Crystal & Case & Method & Remark & Result \\
\hline
Σ27 (552)[1-10] symmetric tilt grain boundary in bcc Mo & - & LAK + Landauer transport & the same calculation in r2SCAN missed its lab check & area-specific resistance 0.763 fΩ m²; mean reflection coefficient for electrons 46.6 %; Landauer conductance per unit cross-sectional area 0.6105 ×10¹⁵ S/m² \\
Σ37 (610)[001] symmetric tilt grain boundary in fcc Al & - & r2SCAN + Landauer transport & this method missed its lab check & area-specific resistance 0.275 fΩ m²; mean reflection coefficient for electrons 28.6 %; Landauer conductance per unit cross-sectional area 1.040 ×10¹⁵ S/m² \\
the asymmetric 38.8° grain boundary (-8 -11 10)/(16 -5 -2) (Σ95) in fcc Cu & - & PBEsol + Landauer transport & the same calculation in r2SCAN missed its lab check; may not be converged & area-specific resistance 0.205 fΩ m²; mean electron reflection probability for incidence from the (-8 -11 10) grain 17.7 %; mean electron reflection probability for incidence from the (16 -5 -2) grain 20.0 %; Landauer conductance per unit cross-sectional area 0.9176 ×10¹⁵ S/m² \\
Si-terminated fluorite NiSi2(111) / C11b WSi2(110) junction & bottom → top, 4:3 surface cells, ε_max = 1.6%, close-packed rows ∥ & PBEsol + spin-orbit coupling + Landauer transport & the same calculation in r2SCAN missed its lab check on sharp joins of pure metals; an idealized interface; sensitive to the cell, as the crystal has few channels & area-specific resistance 6.03 fΩ m²; average interface reflection coefficient for electrons coming from the NiSi₂ below 83.9 %; average reflection probability of electrons arriving from the overlying WSi₂ 29.9 %; Landauer conductance per unit cross-sectional area 0.09427 ×10¹⁵ S/m² \\
(110) twin boundary in B20 CoSi & - & LDA + Landauer transport & the same calculation in r2SCAN missed its lab check on pure metals' clean boundaries; a lower structure may exist; sensitive to the cell, as the crystal has few channels; may not be converged; its magnetic state is unsure & area-specific resistance 20.8 fΩ m²; mean reflection coefficient for electrons 62.1 %; Landauer conductance per unit cross-sectional area 0.02983 ×10¹⁵ S/m² \\
bcc Mo(110) / 7.5 F atoms per nm² / CsCl-type NiAl(110) junction & bottom-up sequence, lattice matching 9:6 (surface cells), largest strain 2.5%, in-plane rotation of close-packed rows 16° per successive crystal & PBEsol + Landauer transport & the same calculation in r2SCAN missed its lab check on sharp joins of pure metals; an idealized interface; a lower structure may exist & area-specific resistance 2.25 fΩ m²; average electron reflection coefficient, incident from the bottom Mo 72.6 %; average reflection probability of electrons arriving from the overlying NiAl 70.1 %; Landauer conductance per unit cross-sectional area 0.3166 ×10¹⁵ S/m² \\
(31-44) twin-matrix interface in HCP hafnium & - & PBEsol + Landauer transport & the same calculation in r2SCAN missed its lab check & area-specific resistance 2.27 fΩ m²; mean reflection coefficient for electrons 55.1 %; Landauer conductance per unit cross-sectional area 0.2423 ×10¹⁵ S/m² \\
W/W via interface, bcc (110) on both sides, with 7 B atoms/nm² at the interface & lower layer first, close-packed rows parallel & r2SCAN + Landauer transport & this method missed its lab check on sharp joins of pure metals; an idealized interface & area-specific resistance 0.498 fΩ m²; mean reflection coefficient for electrons 28.5 %; Landauer conductance per unit cross-sectional area 0.5724 ×10¹⁵ S/m² \\
fcc Cu(001) / 4 atomic planes of rock-salt TiN(001) / fcc Cu(001) junction & stack listed bottom to top, 13:10:13 surface unit cells, maximum strain 2.4%, twist between close-packed rows of successive crystals 15° then 15° & LAK + Landauer transport & the same calculation in r2SCAN missed its lab check on sharp joins of pure metals; an idealized interface & area-specific resistance 2.21 fΩ m²; mean reflection coefficient for electrons 70.9 %; Landauer conductance per unit cross-sectional area 0.3208 ×10¹⁵ S/m² \\
asymmetric 71° grain boundary (0 -1 1)/(2 -3 1) in δ-Ni2Si & - & LAK + Landauer transport & the same calculation in r2SCAN missed its lab check on pure metals' clean boundaries & area-specific resistance 1.32 fΩ m²; mean electron reflection probability for incidence from the (0 -1 1) grain 44.2 %; mean electron reflection probability for incidence from the (2 -3 1) grain 46.6 %; Landauer conductance per unit cross-sectional area 0.3449 ×10¹⁵ S/m² \\
the Σ3 (55-1)/(117)[1-10] asymmetric tilt grain boundary in CsCl-type RuAl & - & PBEsol + Landauer transport & the same calculation in r2SCAN missed its lab check on pure metals' clean boundaries & area-specific resistance 1.45 fΩ m²; mean electron reflection probability for incidence from the (55-1) grain 66.8 %; mean electron reflection probability for incidence from the (117) grain 64.7 %; Landauer conductance per unit cross-sectional area 0.4551 ×10¹⁵ S/m² \\
junction of face-centered cubic iridium (111) with NiAl(110) in the CsCl structure & bottom → top, 13:7 surface cells, ε_max = 1.4%, close-packed rows ∥ & PBEsol + Landauer transport & the same calculation in r2SCAN missed its lab check on sharp joins of pure metals; an idealized interface & area-specific resistance 0.742 fΩ m²; average electron reflection coefficient, incident from the bottom Ir 65.1 %; average reflection probability of electrons arriving from the overlying NiAl 34.8 %; Landauer conductance per unit cross-sectional area 0.6727 ×10¹⁵ S/m² \\
Σ = 3 (22-1)_1/(001)_2 asymmetrical [1-10] tilt boundary in b.c.c. niobium & - & r2SCAN + Landauer transport & this method missed its lab check; may not be converged & area-specific resistance 0.515 fΩ m²; mean electron reflection probability for incidence from the (22-1) grain 48.7 %; mean electron reflection probability for incidence from the (001) grain 50.2 %; Landauer conductance per unit cross-sectional area 0.9600 ×10¹⁵ S/m² \\
the asymmetric 61.9° grain boundary (1 -5 5)/(-7 -1 1) (Σ17) in fluorite NiSi2 & - & r2SCAN + Landauer transport & this method missed its lab check on pure metals' clean boundaries & area-specific resistance 3.83 fΩ m²; mean electron reflection probability for incidence from the (1 -5 5) grain 67.7 %; mean electron reflection probability for incidence from the (-7 -1 1) grain 66.4 %; Landauer conductance per unit cross-sectional area 0.1751 ×10¹⁵ S/m² \\
the (32-52) twin boundary in hcp Ru & - & PBEsol + Landauer transport & the same calculation in r2SCAN missed its lab check & area-specific resistance 0.735 fΩ m²; mean reflection coefficient for electrons 53.0 %; Landauer conductance per unit cross-sectional area 0.7200 ×10¹⁵ S/m² \\
(21-31) twinning boundary in the WC-type phase of MoP & - & PBEsol + Landauer transport & the same calculation in r2SCAN missed its lab check on pure metals' clean boundaries & area-specific resistance 1.77 fΩ m²; mean reflection coefficient for electrons 53.2 %; Landauer conductance per unit cross-sectional area 0.3006 ×10¹⁵ S/m² \\
two MnP-type NiSi(010) crystals separated by 7 atomic planes of rock-salt TiN(111) with Ti termination & stack listed bottom to top, 4:15:4 surface unit cells, maximum strain 3.7%, twist between close-packed rows of successive crystals 5° then 5° & PBEsol + Landauer transport & the same calculation in r2SCAN missed its lab check on sharp joins of pure metals; an idealized interface & area-specific resistance 3.87 fΩ m²; mean reflection coefficient for electrons 69.1 %; Landauer conductance per unit cross-sectional area 0.1784 ×10¹⁵ S/m² \\
the fcc Rh(111) / about 10 Å of melt-quenched W2C / fcc Rh(111) junction & the lowest in energy of 3 small samples, listed from the bottom up, close-packed rows parallel, the two leads aligned & PBEsol + Landauer transport & the same calculation in r2SCAN missed its lab check on sharp joins of pure metals; a learned potential made the glass & area-specific resistance 2.37 fΩ m²; mean reflection coefficient for electrons 83.9 %; Landauer conductance per unit cross-sectional area 0.3535 ×10¹⁵ S/m² \\
Σ29 (423)[11-2] symmetric tilt grain boundary in L12 Al3Sc & - & PBEsol + Landauer transport & the same calculation in r2SCAN missed its lab check on pure metals' clean boundaries & area-specific resistance 1.94 fΩ m²; mean reflection coefficient for electrons 52.1 %; Landauer conductance per unit cross-sectional area 0.2683 ×10¹⁵ S/m² \\
fcc Cu(111)–C11b Re₂Al(103) contact & bottom-up sequence, lattice matching 18:5 (surface cells), largest strain 1.5%, in-plane rotation of close-packed rows 3° per successive crystal & r2SCAN + Landauer transport & this method missed its lab check on sharp joins of pure metals; an idealized interface; it has moments that may be an artifact & area-specific resistance 1.40 fΩ m²; average electron reflection coefficient, incident from the bottom Cu 66.4 %; average reflection probability of electrons arriving from the overlying Re₂Al 38.1 %; Landauer conductance per unit cross-sectional area 0.3738 ×10¹⁵ S/m² \\
Σ57 (445)[1-10] symmetric tilt grain boundary in fcc Ir & - & LAK + Landauer transport & the same calculation in r2SCAN missed its lab check & area-specific resistance 0.415 fΩ m²; mean reflection coefficient for electrons 43.8 %; Landauer conductance per unit cross-sectional area 1.054 ×10¹⁵ S/m² \\
the MnP-type NiSi(010) / 7 S atoms per nm² / MnP-type NiSi(010) junction & listed from the bottom up, close-packed rows parallel & PBEsol + Landauer transport & the same calculation in r2SCAN missed its lab check on sharp joins of pure metals; an idealized interface & area-specific resistance 2.37 fΩ m²; mean reflection coefficient for electrons 57.5 %; Landauer conductance per unit cross-sectional area 0.2421 ×10¹⁵ S/m² \\
Σ5 (310)[001] symmetric tilt grain boundary in CsCl-type RhAl & - & PBEsol + Landauer transport & the same calculation in r2SCAN missed its lab check on pure metals' clean boundaries & area-specific resistance 1.97 fΩ m²; mean reflection coefficient for electrons 47.7 %; Landauer conductance per unit cross-sectional area 0.2419 ×10¹⁵ S/m² \\
bcc Mo(110) / Lu-terminated C15 Al2Lu(111) junction & bottom → top, 14:4 surface cells, ε_max = 2.9%, close-packed rows ∥ & LAK + Landauer transport & the same calculation in r2SCAN missed its lab check on sharp joins of pure metals; an idealized interface & area-specific resistance 2.28 fΩ m²; average electron reflection coefficient, incident from the bottom Mo 74.9 %; average reflection probability of electrons arriving from the overlying Al₂Lu 49.5 %; Landauer conductance per unit cross-sectional area 0.2728 ×10¹⁵ S/m² \\